Computed values

* SrMoO₄ (space group P2₁/c, monoclinic): DFT-HSE06 computed largest eigenvalue gap in the neighborhood of the Fermi level 5.915 eV, computed gap between the highest occupied and lowest unoccupied levels 5.915 eV